Relaxed structures from a DFT study of these cases:
- an O vacancy with 2 N in place of 2 O beside it near the interface of amorphous HfO2 on amorphous In2O3
- an O vacancy near the interface of amorphous HfO2 on amorphous In2O3

They can include metastable forms and reference structures, such as a clean host or a free molecule. Learned potentials proposed many of the starting structures, and made any amorphous part.

A periodic cell (Hf40In52N2O155, charge +6), relaxed in HSE06:
249
Lattice="11 0 0 0 11 0 0 0 26.2338" pbc="T T T"
O 9.418 6.936 0.088
O 10.922 9.376 0.114
O 7.648 0.249 0.312
O 5.677 9.422 0.34
In 1.786 5.365 0.373
Hf 5.587 5.384 0.356
O 10.857 4.391 0.538
O 3.803 6.224 0.609
In 9.692 10.992 0.568
O 1.136 0.794 0.724
O 2.506 3.479 1.144
In 4.153 8.196 1.13
O 2.537 9.488 1.274
In 5.811 0.314 1.384
In 0.462 2.656 1.433
O 6.415 7.106 1.446
In 10.62 7.856 1.544
O 8.678 9.073 1.527
O 3.924 1.242 1.646
O 9.682 1.579 2.005
In 8.133 3.123 2.103
O 5.711 4.494 2.165
O 1.066 6.304 2.253
In 2.193 0.168 2.513
O 6.678 1.774 2.518
In 4.108 3.122 2.65
O 8.523 5.075 2.788
O 4.256 7.487 3.173
In 7.714 9.497 3.231
In 6.706 6.099 3.252
O 5.806 10.28 3.345
O 0.04 3.329 3.48
In 10.446 5.42 3.5
O 0.317 10.747 3.575
O 10.379 7.804 3.673
In 2.546 6.425 3.758
O 2.37 1.899 3.904
In 10.016 1.253 4.2
O 3.411 4.561 4.178
O 7.302 7.816 4.282
O 4.965 2.399 4.414
O 8.444 2.62 4.353
O 2.955 10.307 4.365
In 4.559 9.013 4.524
In 6.738 1.282 4.57
In 1.601 3.537 4.846
In 0.812 9.149 4.751
O 8.327 10.793 4.773
O 0.971 5.52 5.05
In 3.663 1.049 5.317
O 6.494 5.408 5.304
O 2.33 7.85 5.261
In 9.042 7.677 5.411
O 9.428 5.672 5.523
In 4.887 4.082 5.714
In 8.161 4.054 5.799
O 5.382 0.171 6.177
O 10.409 9.014 6.294
O 10.126 1.016 6.448
O 6.624 2.855 6.379
O 4.816 8.332 6.473
N 2.037 0.31 6.851
O 1.104 3.405 6.876
In 8.892 10.391 6.928
O 3.867 2.625 6.996
In 10.95 5.346 6.986
In 6.133 6.727 7.018
O 7.768 8.157 7.026
O 4.333 5.582 7.151
In 2.967 7.218 7.179
O 9.397 3.797 7.487
N 1.242 10.882 7.457
In 5.738 1.689 7.759
In 5.572 9.749 7.892
In 10.736 2.219 7.986
O 7.28 0.088 8.188
O 1.736 5.686 8.169
O 2.201 8.719 8.243
In 2.744 3.798 8.336
O 10.264 6.818 8.458
O 7.248 5.521 8.563
In 0.326 8.827 8.927
O 4.489 0.337 8.965
In 8.275 7.511 8.975
O 5.939 8.017 8.968
O 9.386 9.577 9.001
O 1.49 2.165 9.355
In 8.55 3.846 9.4
O 6.38 2.717 9.484
O 9.539 1.787 9.82
O 10.597 4.191 9.849
In 5.804 4.75 9.917
In 2.632 0.495 9.956
O 3.801 4.382 10.017
In 0.706 5.907 9.966
In 8.304 0.03 10.175
O 1.255 10.171 10.514
In 5.52 1.209 10.809
O 0.318 7.726 10.823
O 6.276 10.183 10.914
O 7.992 7.546 11.016
In 5.402 8.21 11.026
In 0.236 2.645 11.103
O 3.392 7.54 11.142
O 7.719 4.41 11.253
O 3.658 1.292 11.54
O 5.63 6.107 11.477
O 1.536 5.183 11.731
O 7.284 1.241 11.864
In 1.91 8.738 11.913
In 3.608 5.556 11.98
In 9.679 8.237 11.985
O 8.936 10.19 12.046
In 8.212 2.891 12.606
In 7.449 6.158 12.576
O 10.182 3.555 12.744
O 1.022 1.645 12.761
O 4.426 3.803 13.009
O 5.86 8.534 13.099
In 6.985 10.29 13.064
In 2.987 2.371 13.237
In 0.104 5.329 13.235
O 9.45 6.612 13.264
O 0.196 8.934 13.333
O 3.159 9.127 13.516
In 10.112 10.711 13.722
O 9.224 1.551 14.012
O 3.934 6.119 14.124
O 7.031 3.268 14.221
O 1.497 3.906 14.267
O 6.701 5.91 14.477
Hf 0.088 2.495 14.635
O 3.639 1.022 14.654
Hf 4.512 8.098 14.723
O 8.867 9.212 14.673
Hf 5.361 4.301 14.788
In 2.264 10.431 14.832
O 0.737 6.372 14.886
O 6.86 0.242 14.982
O 0.471 0.449 15.127
Hf 10.507 7.966 15.326
O 9.622 3.561 15.599
Hf 2.451 5.483 15.58
Hf 7.917 2.094 15.688
O 6.252 8.367 15.715
O 1.248 8.832 15.74
O 3.584 3.805 15.849
O 3.877 9.703 16.076
Hf 4.904 0.584 16.25
O 9.2 6.442 16.243
O 5.9 2.474 16.349
O 3.381 7.153 16.337
Hf 7.149 6.748 16.416
Hf 8.03 9.918 16.48
O 9.115 0.683 16.55
O 0.859 2.346 16.591
O 5.723 5.263 16.655
O 10.016 9.236 16.96
Hf 9.371 4.65 17.292
O 1.778 4.972 17.388
Hf 2.305 8.486 17.425
O 6.296 10.668 17.439
Hf 0.064 0.683 17.468
O 8.043 3.141 17.499
O 3.615 1.097 17.646
Hf 2.543 3.03 17.68
O 7.734 8.271 17.731
O 1.487 10.335 17.933
Hf 6.224 3.899 18.009
O 0.681 7.402 18.064
O 7.632 5.535 18.225
O 4.363 3.398 18.546
O 10.608 4.377 18.766
Hf 9.979 8.537 18.913
O 8.495 10.242 18.851
O 10.048 1.475 19.049
O 1.466 1.612 18.95
Hf 6.564 9.613 19.138
O 3.166 8.981 19.241
Hf 1.212 5.746 19.345
Hf 2.905 0.087 19.429
O 5.807 7.796 19.435
O 3.134 6.196 19.58
O 2.108 3.811 19.652
O 9.006 7.135 19.924
O 4.966 10.682 19.889
Hf 0.204 2.855 20.146
O 6.115 4.377 20.07
Hf 7.107 6.328 20.204
O 10.527 9.854 20.293
Hf 8.925 0.507 20.468
Hf 4.075 3.592 20.536
Hf 4.006 7.581 20.539
O 7.188 1.703 20.617
O 0.467 7.377 20.564
O 3.641 1.62 20.811
O 7.173 10.16 21.078
O 0.26 4.843 21.173
O 9.574 2.398 21.343
O 8.363 5.081 21.311
O 1.923 10.663 21.253
Hf 5.61 0.687 21.547
O 5.445 6.523 21.525
Hf 7.422 3.393 21.836
Hf 9.881 6.431 21.8
Hf 0.857 8.997 21.751
O 1.064 2.384 22.029
O 3.183 4.605 22.023
O 7.699 7.576 22.016
O 2.78 7.971 22.093
O 5.353 2.764 22.151
O 9.32 0.039 22.421
O 10.017 8.411 22.59
O 4.25 10.795 22.766
Hf 2.463 0.969 22.854
Hf 8.066 9.465 22.916
Hf 1.28 4.355 22.995
O 0.681 6.404 23.18
Hf 10.235 1.723 23.32
O 6.437 4.644 23.267
Hf 6.456 6.654 23.366
O 6.737 0.162 23.513
O 8.187 2.594 23.469
Hf 4.416 4.265 23.653
O 9.217 6.176 23.809
O 0.832 0.504 23.889
O 2.984 2.7 23.873
O 1.157 8.92 23.882
O 10.719 3.634 24.018
O 4.528 6.334 23.996
Hf 2.598 7.21 24.042
O 6.369 8.655 24.113
O 2.449 5.112 24.526
Hf 10.458 7.732 24.607
Hf 5.055 10.289 24.577
O 8.794 9.005 24.793
O 3.159 0.303 24.942
O 9.47 1.213 25.122
Hf 7.451 1.672 25.109
O 3.486 8.777 25.081
In 9.342 4.737 25.357
O 6.929 6.358 25.383
O 5.462 1.107 25.558
O 4.857 3.803 25.596
Hf 1.76 10.007 25.592
O 1.199 7.187 25.708
In 3.492 2.132 25.932
O 7.85 3.471 26.218
Hf 7.483 8.177 26.183

A periodic cell (Hf40In52N2O155, charge +5, net moment 1 μB), relaxed in HSE06:
249
Lattice="11 0 0 0 11 0 0 0 26.2338" pbc="T T T"
O 7.956 3.484 0.011
O 9.465 7.021 0.095
O 10.97 9.434 0.113
Hf 5.465 5.55 0.265
O 5.724 9.538 0.323
In 1.788 5.503 0.449
O 7.686 0.556 0.533
O 10.9 4.499 0.501
In 9.726 0.046 0.578
O 3.737 6.449 0.591
O 1.135 0.856 0.733
O 2.533 3.571 1.151
O 2.639 9.56 1.221
In 5.787 0.42 1.406
In 0.484 2.748 1.395
In 4.279 8.309 1.356
O 8.664 9.196 1.439
O 6.348 7.262 1.458
In 10.607 8.004 1.613
O 3.84 1.279 1.675
O 9.763 1.581 2.055
In 8.162 3.057 2.14
O 5.557 4.728 2.091
O 1.058 6.524 2.307
In 2.124 0.144 2.525
O 6.375 2.099 2.542
In 4.268 3.175 2.574
O 8.36 5.01 2.872
In 7.795 9.383 3.229
O 0.018 3.556 3.3
In 6.601 6.144 3.27
O 5.921 10.349 3.285
O 4.248 7.585 3.374
O 0.2 10.4 3.43
In 10.325 5.526 3.466
O 9.861 7.654 3.557
In 2.492 6.518 3.892
O 3.319 4.554 4.122
In 10.095 1.103 4.191
O 1.687 1.574 4.262
O 8.437 2.431 4.307
O 2.981 10.232 4.296
O 4.579 2.258 4.42
O 7.053 7.87 4.387
In 6.549 1.208 4.521
In 1.51 3.562 4.739
In 4.766 9.155 4.709
O 8.31 10.711 4.756
O 0.878 5.544 5.04
In 1.003 9.428 5.048
O 6.388 5.304 5.295
In 3.337 0.97 5.498
O 9.319 5.596 5.542
In 8.931 7.601 5.453
O 2.196 7.833 5.482
In 8.093 3.93 5.687
In 4.76 3.979 5.675
O 5.23 0.051 6.017
O 6.512 2.705 6.223
O 10.38 8.924 6.343
O 10.202 0.874 6.379
O 4.758 8.307 6.654
O 1.085 3.376 6.826
In 8.817 10.38 6.843
N 1.797 10.853 6.83
In 10.878 5.225 6.951
In 6.038 6.593 7.029
O 3.812 2.551 7.053
O 4.22 5.47 7.137
O 7.674 7.997 7.059
In 2.949 7.198 7.319
O 9.348 3.622 7.376
In 5.646 1.55 7.68
In 10.765 2.111 7.915
N 1.445 10.775 7.924
O 7.199 0.04 8.013
O 1.654 5.64 8.159
In 5.59 9.596 8.198
In 2.724 3.814 8.315
O 10.145 6.74 8.369
In 0.108 8.681 8.517
O 7.2 5.317 8.561
O 2.096 8.463 8.639
O 4.348 0.244 8.914
O 9.269 9.51 8.898
In 8.16 7.321 8.99
O 5.885 7.691 9.026
In 8.489 3.654 9.295
O 1.438 2.272 9.375
O 6.299 2.536 9.448
O 9.442 1.712 9.683
O 10.457 4.302 9.77
In 2.461 0.497 9.938
In 0.632 5.993 9.912
O 3.769 4.372 10.038
In 5.795 4.584 9.98
In 8.267 10.954 10.071
O 6.289 10.014 10.366
In 5.471 0.966 10.746
O 0.281 7.816 10.716
O 7.954 7.451 11.042
In 0.415 3.071 11.097
In 5.555 8.088 11.119
O 1.197 10.419 11.149
O 7.683 4.187 11.212
O 3.475 7.462 11.224
O 3.635 1.248 11.483
O 5.678 5.976 11.553
O 1.444 5.08 11.665
O 7.176 0.968 11.919
In 1.944 8.626 11.889
O 9.083 10.186 11.933
In 3.603 5.486 11.974
In 9.671 8.183 11.956
In 8.219 2.655 12.529
O 1.05 1.815 12.632
In 7.546 5.898 12.554
O 10.128 3.575 12.732
In 10.852 10.958 12.812
O 4.428 3.779 13.023
O 5.916 8.759 13.093
In 3.063 2.294 13.211
O 9.444 6.549 13.208
In 0.084 5.302 13.323
O 0.173 8.859 13.322
In 7.382 10.236 13.342
O 3.159 9.048 13.542
O 9.296 1.432 13.897
O 7.092 3.292 14.148
O 3.966 6.095 14.126
O 1.478 3.903 14.289
O 6.736 5.926 14.459
O 3.744 1.011 14.646
Hf 0.081 2.431 14.601
O 0.587 0.416 14.746
Hf 4.549 8.085 14.71
O 8.758 9.146 14.74
Hf 5.398 4.304 14.789
O 0.774 6.45 14.865
In 2.361 10.418 14.852
O 6.944 0.32 15.105
Hf 10.546 8.107 15.257
Hf 7.976 2.147 15.646
O 9.678 3.562 15.59
Hf 2.46 5.494 15.568
O 6.225 8.364 15.76
O 1.292 8.876 15.772
O 3.604 3.82 15.854
O 3.94 9.718 16.1
O 9.277 6.477 16.229
Hf 4.974 0.601 16.265
O 5.94 2.542 16.308
O 3.39 7.162 16.324
Hf 7.221 6.797 16.377
O 0.916 2.197 16.538
Hf 8.132 10.015 16.522
O 9.214 0.787 16.553
O 5.769 5.312 16.632
O 10.118 9.383 16.976
Hf 9.42 4.689 17.271
O 1.767 4.959 17.37
Hf 2.353 8.498 17.443
Hf 0.075 0.656 17.546
O 8.069 3.194 17.465
O 6.338 10.686 17.477
O 3.681 1.13 17.66
Hf 2.57 3.028 17.659
O 7.844 8.314 17.731
O 1.58 10.36 17.943
Hf 6.254 3.953 17.986
O 0.719 7.433 18.097
O 7.676 5.58 18.209
O 4.383 3.452 18.527
O 10.628 4.399 18.774
Hf 10 8.553 18.889
O 8.532 10.301 18.855
O 1.496 1.63 18.964
O 10.086 1.507 19.084
Hf 6.607 9.631 19.152
O 3.209 8.982 19.273
Hf 2.954 0.106 19.435
Hf 1.238 5.764 19.355
O 5.851 7.809 19.448
O 2.134 3.83 19.648
O 3.175 6.196 19.586
O 9.056 7.143 19.928
O 5.005 10.696 19.904
O 6.148 4.418 20.056
Hf 0.243 2.889 20.167
Hf 7.151 6.351 20.201
O 10.575 9.861 20.26
Hf 8.938 0.552 20.483
Hf 4.098 3.638 20.524
O 7.213 1.74 20.619
O 0.519 7.379 20.598
Hf 4.048 7.576 20.561
O 3.683 1.661 20.795
O 7.212 10.205 21.079
O 0.296 4.869 21.184
O 1.96 10.694 21.258
O 9.589 2.447 21.355
O 8.379 5.125 21.352
Hf 5.632 0.722 21.553
O 5.495 6.538 21.574
Hf 0.897 9.021 21.742
Hf 7.456 3.419 21.848
Hf 9.916 6.469 21.816
O 1.089 2.421 22.039
O 3.218 4.646 22.033
O 7.73 7.638 21.998
O 5.379 2.804 22.148
O 2.82 7.961 22.109
O 9.362 0.07 22.409
O 10.053 8.453 22.589
O 4.27 10.852 22.767
Hf 2.48 1.008 22.864
Hf 8.093 9.51 22.924
Hf 1.305 4.395 23.033
O 0.653 6.415 23.226
Hf 10.248 1.761 23.331
O 6.486 4.64 23.306
Hf 6.583 6.645 23.385
O 6.76 0.168 23.522
O 8.207 2.612 23.477
Hf 4.451 4.288 23.658
O 9.152 6.261 23.812
O 0.851 0.549 23.895
O 2.99 2.751 23.882
O 1.192 8.96 23.858
O 10.722 3.674 24.024
O 4.645 6.326 24.126
Hf 2.663 7.251 24.077
O 6.43 8.651 24.151
O 2.486 5.168 24.542
Hf 10.495 7.803 24.62
Hf 5.073 10.325 24.59
O 8.834 9.103 24.804
O 3.177 0.363 24.943
O 3.543 8.856 24.986
O 9.456 1.182 25.098
Hf 7.469 1.757 25.158
In 9.344 4.837 25.382
O 7.004 6.371 25.436
O 5.476 1.164 25.56
O 4.861 3.853 25.622
Hf 1.819 10.018 25.581
O 1.254 7.285 25.68
In 3.464 2.186 25.949
Hf 7.502 8.229 26.152

A periodic cell (Hf40In52N2O155, charge +5, net moment 1 μB), relaxed in HSE06:
249
Lattice="11 0 0 0 11 0 0 0 26.2338" pbc="T T T"
O 7.959 3.481 0.002
O 9.462 7.025 0.09
O 10.969 9.441 0.116
Hf 5.449 5.565 0.251
O 5.717 9.539 0.319
In 1.788 5.515 0.449
O 7.678 0.554 0.523
O 10.893 4.515 0.511
In 9.715 0.041 0.565
O 3.73 6.465 0.61
O 1.145 0.869 0.714
O 2.529 3.58 1.148
O 2.646 9.566 1.217
In 5.777 0.426 1.391
In 0.479 2.751 1.375
In 4.283 8.317 1.389
O 8.658 9.193 1.44
O 6.34 7.278 1.476
In 10.604 8 1.605
O 3.836 1.289 1.67
O 9.762 1.576 2.041
In 8.161 3.049 2.124
O 5.558 4.728 2.077
O 1.065 6.527 2.321
In 2.127 0.154 2.504
O 6.375 2.095 2.538
In 4.265 3.184 2.566
O 8.371 4.995 2.878
In 7.741 9.373 3.203
O 0.027 3.531 3.294
In 6.61 6.124 3.26
O 5.878 10.336 3.269
O 4.221 7.592 3.414
O 0.185 10.39 3.385
In 10.342 5.502 3.458
O 9.867 7.625 3.549
In 2.483 6.505 3.924
O 3.323 4.546 4.13
In 10.087 1.087 4.173
O 1.684 1.541 4.255
O 8.44 2.415 4.304
O 2.961 10.211 4.293
O 4.572 2.257 4.41
O 7.033 7.862 4.389
In 6.534 1.207 4.509
In 1.518 3.533 4.733
In 4.755 9.156 4.745
O 8.273 10.703 4.728
O 0.882 5.511 5.045
In 1.002 9.407 4.972
O 6.417 5.294 5.283
In 8.912 7.559 5.414
In 3.333 0.96 5.486
O 2.153 7.821 5.548
O 9.337 5.572 5.566
In 8.092 3.913 5.684
In 4.774 3.976 5.675
O 5.22 0.037 6
O 6.508 2.685 6.222
O 10.356 8.923 6.257
O 10.206 0.782 6.369
O 4.713 8.318 6.719
O 1.073 3.257 6.793
In 8.738 10.355 6.802
N 1.841 10.737 6.864
O 3.819 2.512 7.03
In 10.885 5.146 6.974
In 6.071 6.611 7.023
O 4.3 5.484 7.109
O 7.708 8.011 7.053
In 2.952 7.117 7.339
O 9.358 3.575 7.356
In 5.639 1.535 7.693
In 10.75 2.035 7.898
O 7.177 0.024 8.02
O 1.714 5.483 8.038
N 1.505 10.576 7.955
In 2.708 3.666 8.348
In 0.047 8.694 8.27
In 5.578 9.591 8.267
O 10.184 6.75 8.415
O 7.269 5.328 8.546
O 4.308 0.208 8.944
O 1.851 8.004 8.869
O 9.275 9.517 8.89
In 8.186 7.33 9.014
O 5.934 7.683 9.045
In 8.625 3.746 9.311
O 1.438 2.155 9.355
O 6.266 2.498 9.461
O 9.449 1.734 9.675
O 10.607 4.354 9.675
In 0.874 6.103 9.824
In 5.856 4.563 9.945
In 2.437 0.418 10.036
O 3.836 4.363 9.962
In 8.267 10.979 10.077
O 6.288 10.026 10.395
In 5.452 0.986 10.781
In 0.463 3.096 11.063
O 7.991 7.454 11.065
In 5.582 8.071 11.149
O 1.15 10.269 11.145
O 7.744 4.21 11.185
O 3.512 7.455 11.259
O 0.367 7.246 11.422
O 3.612 1.243 11.527
O 1.616 4.899 11.545
O 5.729 5.949 11.538
O 7.185 1 11.921
O 9.078 10.203 11.926
In 3.669 5.443 11.951
In 1.946 8.553 12.019
In 9.651 8.207 12.055
In 8.259 2.692 12.514
O 1.023 1.787 12.591
In 7.568 5.897 12.6
O 10.175 3.679 12.698
In 10.827 0.002 12.863
O 4.477 3.756 13.026
In 0.165 5.489 13.058
O 5.919 8.764 13.109
In 3.029 2.343 13.243
In 7.363 10.261 13.336
O 9.392 6.603 13.357
O 0.127 8.973 13.415
O 3.163 9.073 13.595
O 9.328 1.483 13.867
O 7.129 3.348 14.132
O 3.964 6.095 14.117
O 1.531 3.928 14.201
O 6.7 5.964 14.481
O 3.725 1.027 14.648
Hf 0.09 2.541 14.57
Hf 4.551 8.084 14.735
O 8.717 9.159 14.742
O 0.595 0.515 14.812
Hf 5.4 4.316 14.799
O 0.785 6.466 14.761
In 2.331 10.441 14.893
O 6.939 0.354 15.092
Hf 10.512 8.095 15.255
Hf 2.437 5.512 15.527
Hf 7.975 2.18 15.636
O 9.663 3.584 15.592
O 6.21 8.387 15.797
O 1.269 8.867 15.779
O 3.593 3.843 15.852
O 3.928 9.738 16.122
Hf 4.96 0.623 16.255
O 5.937 2.58 16.28
O 9.275 6.495 16.268
O 3.373 7.177 16.311
Hf 7.214 6.815 16.393
O 9.2 0.809 16.54
O 0.901 2.307 16.538
Hf 8.118 10.041 16.516
O 5.761 5.334 16.651
O 10.095 9.394 16.957
Hf 9.417 4.701 17.277
O 1.751 5.005 17.35
Hf 2.337 8.513 17.439
Hf 0.087 0.713 17.485
O 8.061 3.207 17.466
O 6.33 10.715 17.47
O 3.678 1.165 17.65
Hf 2.567 3.076 17.646
O 7.839 8.336 17.747
O 1.576 10.398 17.904
Hf 6.252 3.973 17.993
O 0.7 7.462 18.111
O 7.671 5.593 18.222
O 4.383 3.475 18.529
O 10.625 4.417 18.781
O 8.515 10.327 18.847
O 1.498 1.66 18.943
Hf 9.965 8.577 18.866
O 10.095 1.513 19.064
Hf 6.593 9.654 19.144
O 3.185 9.008 19.275
Hf 2.941 0.133 19.415
Hf 1.229 5.79 19.355
O 5.842 7.83 19.45
O 2.131 3.86 19.642
O 3.167 6.223 19.582
O 9.059 7.152 19.928
O 4.992 10.721 19.891
O 6.141 4.438 20.065
Hf 0.242 2.902 20.154
Hf 7.146 6.374 20.203
O 10.556 9.863 20.256
Hf 8.941 0.567 20.467
Hf 4.09 3.657 20.521
O 7.209 1.755 20.611
O 0.531 7.38 20.622
Hf 4.039 7.601 20.558
O 3.673 1.68 20.791
O 7.199 10.219 21.076
O 0.289 4.878 21.19
O 1.948 10.715 21.245
O 9.59 2.457 21.342
O 8.371 5.14 21.352
Hf 5.624 0.739 21.54
O 5.484 6.561 21.581
Hf 0.885 9.039 21.734
Hf 7.449 3.433 21.841
Hf 9.915 6.479 21.812
O 1.086 2.434 22.033
O 3.213 4.664 22.036
O 7.724 7.652 21.994
O 5.373 2.816 22.147
O 2.817 7.978 22.113
O 9.358 0.081 22.398
O 10.047 8.463 22.59
O 4.271 10.863 22.758
Hf 2.476 1.017 22.851
Hf 8.091 9.523 22.915
Hf 1.299 4.403 23.032
O 0.641 6.417 23.241
Hf 10.245 1.769 23.319
O 6.481 4.651 23.306
Hf 6.581 6.655 23.382
O 6.762 0.181 23.527
O 8.207 2.624 23.468
Hf 4.446 4.296 23.655
O 9.136 6.27 23.81
O 0.847 0.555 23.881
O 2.984 2.76 23.877
O 1.183 8.966 23.855
O 10.72 3.676 24.03
O 4.644 6.33 24.144
Hf 2.656 7.259 24.072
O 6.426 8.661 24.146
O 2.481 5.177 24.545
Hf 10.489 7.808 24.617
Hf 5.066 10.331 24.581
O 8.828 9.113 24.804
O 3.172 0.368 24.934
O 3.538 8.865 24.973
O 9.45 1.18 25.086
Hf 7.465 1.752 25.139
In 9.342 4.84 25.374
O 6.994 6.387 25.442
O 5.468 1.171 25.555
O 4.852 3.861 25.622
Hf 1.818 10.019 25.572
O 1.252 7.299 25.685
In 3.453 2.191 25.941
Hf 7.493 8.242 26.143

A periodic cell (Hf40In52N2O155, charge +4), relaxed in HSE06:
249
Lattice="11 0 0 0 11 0 0 0 26.2338" pbc="T T T"
O 7.968 3.539 0.019
O 9.491 7.121 0.147
O 10.989 9.507 0.115
Hf 5.445 5.558 0.267
O 5.774 9.568 0.316
In 9.65 0.049 0.532
O 10.918 4.546 0.483
In 1.78 5.583 0.487
O 3.745 6.502 0.595
O 7.685 0.835 0.686
O 1.29 0.927 0.66
O 2.548 3.632 1.154
O 2.706 9.59 1.19
In 0.518 2.765 1.335
In 5.769 0.443 1.421
In 4.332 8.332 1.414
O 8.625 9.307 1.413
O 6.387 7.296 1.52
O 3.841 1.304 1.677
In 10.645 8.217 1.756
O 9.89 1.512 2.042
In 8.172 2.894 2.122
O 5.508 4.749 2.092
O 1.011 6.626 2.355
In 2.14 0.125 2.512
In 4.251 3.18 2.608
O 6.299 2.129 2.654
O 8.324 4.84 2.961
O 0.073 3.613 3.189
In 7.721 9.241 3.203
O 5.891 10.294 3.245
In 6.624 6.071 3.287
O 0.237 10.065 3.261
In 10.294 5.514 3.402
O 4.166 7.593 3.406
O 9.539 7.555 3.443
In 2.444 6.503 3.96
O 3.284 4.537 4.145
In 10.155 0.948 4.158
O 1.414 1.41 4.228
O 8.502 2.279 4.272
O 3.012 10.233 4.289
In 6.518 1.114 4.524
O 4.376 2.196 4.46
O 6.907 7.824 4.454
In 1.482 3.477 4.679
O 8.313 10.592 4.7
In 4.774 9.113 4.757
O 0.828 5.489 5.01
In 1.08 9.461 5.074
O 6.398 5.229 5.293
In 8.88 7.53 5.435
In 3.273 0.891 5.638
In 8.118 3.846 5.574
O 9.305 5.549 5.56
O 2.165 7.785 5.597
In 4.745 3.927 5.685
O 5.27 10.99 5.99
O 6.517 2.625 6.135
O 10.34 8.858 6.227
O 10.204 0.716 6.365
O 1.102 3.217 6.735
O 4.722 8.275 6.737
In 8.754 10.288 6.788
N 1.82 10.691 6.806
In 10.882 5.124 6.944
In 6.081 6.563 7.029
O 3.88 2.508 7.11
O 4.304 5.443 7.137
O 7.686 8.012 7.065
O 9.365 3.525 7.306
In 2.967 7.085 7.383
In 5.705 1.514 7.675
In 10.78 2 7.85
O 7.228 0.001 8.013
O 1.699 5.435 8.026
N 1.49 10.493 7.957
In 5.633 9.548 8.241
In 0.113 8.742 8.255
In 2.734 3.668 8.367
O 10.214 6.766 8.378
O 7.289 5.316 8.541
O 4.394 0.181 8.885
O 1.873 7.916 8.944
O 9.276 9.44 8.925
In 8.23 7.327 9.014
O 5.953 7.648 9.061
O 1.429 2.184 9.331
In 8.607 3.689 9.263
O 6.337 2.496 9.437
O 9.479 1.705 9.665
O 10.558 4.365 9.669
In 0.837 6.102 9.804
In 2.414 0.36 9.858
O 3.871 4.349 9.988
In 5.887 4.565 9.954
In 8.299 10.949 10.059
O 6.332 9.997 10.391
In 5.463 0.944 10.724
In 0.44 3.098 11.031
O 8.003 7.43 11.076
O 1.158 10.285 11.144
O 7.758 4.2 11.172
In 5.617 8.049 11.153
O 3.548 7.45 11.296
O 3.591 1.181 11.402
O 0.373 7.232 11.445
O 1.612 4.888 11.519
O 5.742 5.928 11.57
O 7.159 0.997 11.925
In 3.665 5.428 11.938
O 9.082 10.21 11.933
In 1.96 8.561 11.976
In 9.657 8.208 12.054
In 8.252 2.682 12.5
O 1.031 1.82 12.585
In 7.594 5.872 12.61
O 10.169 3.683 12.691
In 10.85 0.01 12.835
O 4.443 3.732 13.032
In 3.06 2.255 13.125
In 0.179 5.493 13.054
O 5.913 8.773 13.116
In 7.358 10.272 13.326
O 9.402 6.608 13.373
O 0.118 8.988 13.421
O 3.143 9.058 13.597
O 9.324 1.495 13.865
O 7.118 3.359 14.119
O 3.976 6.077 14.131
O 1.492 3.986 14.219
O 6.707 5.964 14.489
O 3.74 1.016 14.608
Hf 0.096 2.562 14.554
Hf 4.542 8.079 14.723
O 8.697 9.16 14.749
O 0.607 0.535 14.787
Hf 5.379 4.323 14.795
O 0.785 6.502 14.761
In 2.325 10.441 14.881
O 6.938 0.366 15.089
Hf 10.508 8.107 15.244
Hf 2.419 5.518 15.525
Hf 7.974 2.196 15.623
O 9.661 3.595 15.591
O 6.184 8.383 15.81
O 1.255 8.892 15.795
O 3.581 3.852 15.871
O 3.917 9.753 16.121
Hf 4.953 0.632 16.241
O 5.93 2.592 16.273
O 9.274 6.506 16.277
O 3.355 7.192 16.305
Hf 7.207 6.821 16.389
O 9.197 0.826 16.54
O 0.898 2.317 16.537
Hf 8.117 10.059 16.511
O 5.752 5.342 16.652
O 10.089 9.416 16.959
Hf 9.417 4.712 17.275
O 1.736 5.022 17.356
Hf 2.334 8.529 17.44
Hf 0.083 0.73 17.488
O 8.054 3.222 17.46
O 6.32 10.726 17.461
O 3.669 1.178 17.636
Hf 2.562 3.097 17.643
O 7.838 8.353 17.749
O 1.566 10.412 17.922
Hf 6.247 3.984 17.991
O 0.696 7.485 18.132
O 7.664 5.605 18.224
O 4.38 3.481 18.539
O 10.616 4.435 18.791
O 8.507 10.351 18.846
O 1.496 1.681 18.947
Hf 9.955 8.596 18.861
O 10.094 1.531 19.069
Hf 6.589 9.673 19.139
O 3.193 9.026 19.276
Hf 2.938 0.152 19.413
Hf 1.219 5.81 19.369
O 5.845 7.847 19.454
O 2.126 3.882 19.648
O 3.161 6.243 19.589
O 9.067 7.162 19.929
O 4.994 10.749 19.883
O 6.142 4.453 20.071
Hf 0.242 2.923 20.161
Hf 7.152 6.392 20.204
O 10.541 9.874 20.263
Hf 8.938 0.583 20.468
Hf 4.084 3.67 20.528
O 7.208 1.772 20.609
O 0.531 7.396 20.65
Hf 4.04 7.619 20.563
O 3.662 1.696 20.799
O 7.198 10.23 21.076
O 0.284 4.901 21.203
O 1.942 10.734 21.245
O 9.583 2.478 21.347
O 8.366 5.165 21.377
Hf 5.625 0.749 21.543
O 5.496 6.587 21.586
Hf 0.884 9.061 21.745
Hf 7.438 3.453 21.835
Hf 9.909 6.514 21.84
O 1.081 2.458 22.037
O 3.208 4.679 22.04
O 7.744 7.665 21.997
O 5.367 2.825 22.149
O 2.817 7.993 22.115
O 9.355 0.104 22.398
O 10.051 8.495 22.618
O 4.275 10.866 22.744
Hf 2.478 1.037 22.853
Hf 8.095 9.541 22.923
Hf 1.291 4.427 23.049
Hf 10.233 1.794 23.318
O 6.47 4.658 23.309
O 0.62 6.436 23.27
Hf 6.597 6.662 23.39
O 6.762 0.193 23.522
O 8.192 2.658 23.472
Hf 4.434 4.315 23.668
O 9.116 6.324 23.847
O 0.839 0.594 23.881
O 2.967 2.784 23.89
O 1.199 9.002 23.859
O 10.704 3.696 24.033
O 4.654 6.345 24.143
Hf 2.674 7.285 24.081
O 6.453 8.659 24.148
O 2.485 5.205 24.551
Hf 5.083 10.343 24.578
Hf 10.507 7.86 24.664
O 8.836 9.179 24.826
O 3.193 0.386 24.895
O 3.571 8.886 24.959
O 9.393 1.185 25.072
Hf 7.438 1.837 25.154
In 9.344 4.896 25.399
O 6.997 6.377 25.464
O 5.481 1.17 25.564
O 4.864 3.858 25.623
Hf 1.847 10.051 25.58
O 1.288 7.354 25.688
In 3.412 2.191 25.964
Hf 7.535 8.228 26.153
